Simulation summary

crystal & case & method & remark & result \\
\hline
gallium zinc oxide (amorphous, 2 Ga per 1 Zn) & O atom (bonded to 2 Ga and 2 Zn; 2.42 Å from the defect) at interstitial H (charge -1; as H on metal; nearest metals Ga at 1.7 Å, Zn at 1.8 Å, Ga at 2.2 Å, Zn at 3.0 Å and Ga at 3.1 Å) & LAK on r2SCAN geometries & such values missed their lab check; a learned potential made the glass; usually not the lowest form at this charge & C_Q(¹⁷O) -2.82 MHz \\
gallium zinc oxide (amorphous, 1 Ga per 2 Zn) & O atom (bonded to 1 Ga and 3 Zn; 3.24 Å from the defect) at an O vacancy holding one H (charge +1; as H on metal; the missing O was bonded to 1 Ga and 3 Zn; nearest metals Ga at 1.8 Å, Zn at 2.3 Å, Zn at 2.4 Å, Zn at 2.5 Å and Zn at 3.6 Å) & r²SCAN & such values missed their lab check; a learned potential made the glass & C_Q(¹⁷O) 2.72 MHz; electric-field-gradient (EFG) asymmetry η 0.64 \\
indium zinc oxide (amorphous, 1 In per 2 Zn) & O atom (bonded to 2 In and 2 Zn at 1.93 to 2.23 Å) (the higher in coupling of 2 such), non-defective cell, melt-quench realization 7 & r2SCAN with semicore states & such values missed their lab check; a learned potential made the glass; the sign means little, as η is near 1 & C_Q(¹⁷O) 3.06 MHz \\
amorphous phase of In-Ga-Zn-O with 2:1:2 cation stoichiometry & O atom (bonded to 1 Ga and 3 Zn; 3.40 Å from the defect) at an O vacancy holding one H (charge -1; as H on metal; the missing O was bonded to 2 In and 2 Zn; nearest metals In at 2.0 Å, Zn at 2.0 Å, In at 2.1 Å, Zn at 2.3 Å and Ga at 3.4 Å) & LAK on r2SCAN geometries & such values missed their lab check; a learned potential made the glass; it may ionize in a larger cell; metals trap two of the electrons, and in HSE06 such forms are almost never as stable as charge +1 & C_Q(¹⁷O) -1.46 MHz \\
indium zinc oxide (amorphous, 1 In per 5 Zn) & O atom (bonded to 4 Zn; 3.04 Å from the defect) at an O vacancy holding one H (charge +1; as H on metal; the missing O was bonded to 4 Zn; nearest metals Zn at 1.9 Å, Zn at 2.0 Å, Zn at 2.2 Å, Zn at 2.3 Å and Zn at 2.7 Å) & HSE06 on r2SCAN geometries & such values missed their lab check; a learned potential made the glass & C_Q(¹⁷O) -3.72 MHz \\
amorphous InGaZnO$_{4}$ cooled from the melt at 3 K/ps & O atom (bonded to 2 Ga and 1 Zn; 3.77 Å from the defect) at interstitial H (charge -1; as a hydroxyl; nearest metals Zn at 2.5 Å, In at 2.6 Å, In at 2.7 Å, In at 2.7 Å and In at 2.7 Å) & HSE06 on r2SCAN geometries & such values missed their lab check; a learned potential made the glass; metals trap two of the electrons, and in HSE06 such forms are almost never as stable as charge +1; includes a lasting rearrangement of the glass & C_Q(¹⁷O) 4.10 MHz \\
indium gallium oxide (amorphous, 1 In per 5 Ga) & O atom (of a hydroxyl; neighbours Ga at 2.03 Å (which has 3 O), Ga at 2.05 Å (5 O), Ga at 2.18 Å (5 O); H at 0.987 Å; 0.99 Å from the defect) at interstitial H (charge -1; as a hydroxyl; nearest metals Ga at 2.5 Å, Ga at 2.5 Å, Ga at 2.6 Å, Ga at 2.6 Å and Ga at 3.0 Å) & LAK on r2SCAN geometries & such values missed their lab check; a learned potential made the glass; metals trap two of the electrons, and in HSE06 such forms are almost never as stable as charge +1 & C_Q(¹⁷O) -4.65 MHz; electric-field-gradient (EFG) asymmetry η 0.22 \\
amorphous phase of In-Ga-Zn-O with 5:1:6 cation stoichiometry & O atom (bonded to 1 In, 1 Ga and 1 Zn; 3.88 Å from the defect) at an O vacancy holding one H (charge +1; as H on metal; the missing O was bonded to 2 In and 2 Zn; nearest metals Zn at 1.7 Å, In at 2.0 Å, In at 2.6 Å, Zn at 2.8 Å and Zn at 3.0 Å) & r²SCAN & such values missed their lab check; a learned potential made the glass & C_Q(¹⁷O) 5.00 MHz; electric-field-gradient (EFG) asymmetry η 0.42 \\
amorphous In-Ga-Zn oxide (In:Ga:Zn = 1:4:1) & O atom (neighbours Ga at 1.85 Å (which has 3 O), Ga at 1.89 Å (4 O), Ga at 1.90 Å (5 O); 2.15 Å from the defect) at an O vacancy holding one H (charge +1; as H on metal; the missing O was bonded to 3 Ga; nearest metals Ga at 1.7 Å, Ga at 1.9 Å, Ga at 2.4 Å, Ga at 3.6 Å and Ga at 3.8 Å) & HSE06 on r2SCAN geometries & such values missed their lab check; a learned potential made the glass & C_Q(¹⁷O) 6.44 MHz; electric-field-gradient (EFG) asymmetry η 0.04 \\
amorphous In-Zn oxide (In:Zn = 5:1) & O atom (bonded to 3 In; 3.84 Å from the defect) at interstitial H (charge +1; as a hydroxyl; nearest metals In at 2.6 Å, In at 2.7 Å, In at 2.8 Å, In at 2.9 Å and In at 3.0 Å) & LAK on r2SCAN geometries & such values missed their lab check; a learned potential made the glass & C_Q(¹⁷O) -2.64 MHz \\
gallium zinc oxide (amorphous, 5 Ga per 1 Zn) & O atom (bonded to 2 Ga and 1 Zn; 2.20 Å from the defect) at an O vacancy (charge 0; the missing O was bonded to 3 Ga; nearest metals Ga at 1.6 Å, Ga at 1.7 Å, Ga at 2.1 Å, Zn at 2.8 Å and Ga at 3.0 Å) & LAK on r2SCAN geometries & such values missed their lab check; a learned potential made the glass & C_Q(¹⁷O) 4.25 MHz \\
amorphous phase of In-Ga-Zn-O with 2:3:1 cation stoichiometry & O atom (bonded to 1 In, 1 Ga and 1 Zn at 1.94 to 2.14 Å), non-defective cell, melt-quench realization 4 & r2SCAN with semicore states & such values missed their lab check; a learned potential made the glass & C_Q(¹⁷O) 4.54 MHz \\
indium zinc oxide (amorphous, 1 In per 3 Zn) & O atom (bonded to 4 Zn; 3.14 Å from the defect) at an O vacancy holding one H (charge -1; as H on metal; the missing O was bonded to 1 In and 3 Zn; nearest metals Zn at 1.9 Å, Zn at 2.0 Å, Zn at 2.1 Å, In at 2.2 Å and Zn at 3.1 Å) & LAK on r2SCAN geometries & such values missed their lab check; a learned potential made the glass; it may ionize in a larger cell; metals trap two of the electrons, and in HSE06 such forms are almost never as stable as charge +1 & C_Q(¹⁷O) -2.42 MHz \\
amorphous Ga-Zn oxide (Ga:Zn = 1:1) & O atom (bonded to 1 Ga and 3 Zn; 3.87 Å from the defect) at interstitial H (charge +1; as a hydroxyl; nearest metals Ga at 2.4 Å, Zn at 2.7 Å, Ga at 2.8 Å, Zn at 2.8 Å and Ga at 3.4 Å) & LAK on r2SCAN geometries & such values missed their lab check; a learned potential made the glass & C_Q(¹⁷O) -2.66 MHz \\
amorphous phase of In-Ga-Zn-O with 2:1:3 cation stoichiometry & O atom (bonded to 4 Zn; 3.41 Å from the defect) at an O vacancy (charge 0; the missing O was bonded to 2 In and 1 Zn; nearest metals In at 1.7 Å, In at 2.2 Å, Zn at 2.4 Å, In at 3.0 Å and In at 3.1 Å) & LAK on r2SCAN geometries & such values missed their lab check; a learned potential made the glass & C_Q(¹⁷O) -2.05 MHz \\
indium gallium oxide (amorphous, 3 In per 1 Ga) & O atom (bonded to 3 In; 3.05 Å from the defect) at interstitial H (charge +1; as a hydroxyl; nearest metals Ga at 2.4 Å, In at 2.6 Å, In at 2.7 Å, In at 3.4 Å and In at 3.6 Å) & r²SCAN & such values missed their lab check; a learned potential made the glass & C_Q(¹⁷O) 4.49 MHz; electric-field-gradient (EFG) asymmetry η 0.36 \\